DFT results

When PbAl2TiO6 in P-3m1 is calculated with HSE06, the total magnetic moment per atom is 0.03 μB/atom.

We ran PBEsol on Cu3In2GaO6 in P-3m1 (remark: without LO-TO splitting) and found that its ω_max(Γ) is 718 cm-1.

When elemental manganese in Im-3m is calculated with MACE-MPA-0 (machine-learned potential), the total energy with respect to the face-centered cubic phase is -1.69 meV per atom.

We ran PBE on the indium gallium oxide InGaO3 in P63/mmc and found that its min. optical phonon freq. at Γ (imag. as negative) is 80.56 cm-1, its average high-frequency dielectric constant is 4.657 and its mean long-wavelength refractive index is 2.158.

We ran PBEsol on rock-salt rubidium hydride (+1.5% (001) biaxial strain, out-of-plane dimension fixed) and found that its ⟨dNN⟩ is 2.955 Å, its shortest H–neighbor distance in the first coordination shell is 2.955 Å and its longest H–neighbour distance in the first coordination sphere is 3.000 Å.

We ran PBEsol on ordered Ta0.75Nb0.25C in I4/mmm (uniaxial strain ∥ [100]: -2.25%, transverse dimensions constant) and found that its ⟨dNN⟩ is 2.170 Å, its shortest Nb–neighbor distance in the first coordination shell is 2.170 Å and its longest Nb–neighbour distance in the first coordination sphere is 2.235 Å.

We ran PBEsol on magnesium germanium nitride in I-42d and found that its hole conductivity effective mass (directional harmonic mean) is 0.535 m0, its shear modulus (VRH average) is 79.41 GPa, its Hill Young's modulus EH is 203.9 GPa, its energy relative to the Pna21 phase is 24.09 meV per atom and its Hill-averaged Poisson ratio is 0.284.

We ran PET-MAD-S 1.6 (machine-learned potential) on ordered Hg0.5Zn0.5S in P63mc (cell parameters taken from HgZnSe2) and found that its shear modulus (VRH average) is 20.67 GPa, its Hill Young's modulus EH is 50.87 GPa, its elastic constant C11 is 56.68 GPa, its elastic constant C12 is 20.90 GPa, its elastic constant C13 is 13.17 GPa and its elastic constant C33 is 76.22 GPa.

When Ba3CdTa2O9 in P-3m1 is calculated with HSE06, the calculated direct gap Eg,dir is 5.075 eV.

We ran LDA on Al3PAs2 in Imm2 (cell parameters taken from Ga3PAs2) and found that its hole conductivity effective mass (directional harmonic mean) is 0.277 m0, its shear modulus (VRH average) is 45.01 GPa, its Hill Young's modulus EH is 114.1 GPa, its Hill-averaged Poisson ratio is 0.267 and its polycrystalline longitudinal elastic wave velocity vl is 6.461 km s⁻¹.

We ran PBEsol on Ge3C in P-4m2 and found that its density of electronic states g(E) within roughly 0.2 eV on either side of the Fermi level is 0.073 states/eV per atom.

When lithium orthoantimonate in I4/mmm is calculated with PBEsol, the ρ_calc is 4.668 g/cm³, the ⟨dNN⟩ is 2.015 Å, the cell length a is 4.147 Å, the c-axis length is 8.546 Å and the ⟨d⟩ from the Sb site to its 6 NNs is 2.019 Å.